Q: What does HSE give for Mg2CdTeSe2 (space group Cc) (remark: doubtful: it includes the strain energy of another functional's geometry)?
A: The mixing energy relative to Mg₂CdTe₃ and Mg₂CdSe₃ in the Cc structure is 15.18 meV per atom.